DFT results

compound; space group; case; method; γ_surf [J/m²]
zirconium titanium nitride Zr5TiN6; Cmcm, No. 63; (312) surface plane; DFT-r2SCAN; 1.99
tetragonal pentamolybdenum trisilicide; -; (001) surface plane; DFT-PBEsol; 2.59
chromium nitride Cr3N2; R-3c, No. 167; (01-15) surface plane; DFT-r2SCAN; 1.82
Ta3W5; Im-3m; (321) surface; DFT-r2SCAN; 3.57
cobalt nickel germanide CoNi3Ge4; Pm, No. 6; (10-1) surface plane; DFT-r2SCAN; 1.60
AcSiSe3; P21/c, No. 14; (100) surface plane; r2SCAN+rVV10; 0.51
calcium gallium nitride Ca7Ga3N2; Cmmm, No. 65; (021) surface plane; r2SCAN+rVV10; 0.87
dimolybdenum trioxide; R-3c, No. 167; (01-12) surface plane; DFT-r2SCAN; 1.86
YAg2In intermetallic; Fm-3m, No. 225; (111) surface plane; DFT-r2SCAN; 1.16
HfNb2Mo intermetallic; Immm, No. 71; (110) surface plane; DFT-r2SCAN; 2.49
yttrium orthoborate; P21/c, No. 14; (10-2) surface plane; r2SCAN+rVV10; 1.09
Nb6RhAu intermetallic; Pm-3, No. 200; (211) surface plane; DFT-PBEsol; 2.59